Calculated properties

Calculations on ordered Ge$_{2}$ZnO$_{2}$Br$_{1.5}$Cl$_{0.5}$ in P1 with GAM (remark: doubtful: it includes the strain energy of another functional's geometry) yield an energy of mixing ΔE$_{mix}$ (reference states: Ge$_{2}$ZnO$_{2}$Cl$_{2}$ and Ge$_{2}$ZnO$_{2}$Br$_{2}$, both in space group C2/m) of 0.983 meV atom⁻¹.
With GAM, we obtain for ordered Ge$_{2}$ZnO$_{2}$Br$_{0.5}$Cl$_{1.5}$ in P1 (remark: doubtful: it includes the strain energy of another functional's geometry) an energy of mixing ΔE$_{mix}$ (reference states: Ge$_{2}$ZnO$_{2}$Cl$_{2}$ and Ge$_{2}$ZnO$_{2}$Br$_{2}$, both in space group C2/m) of 1.135 meV atom⁻¹.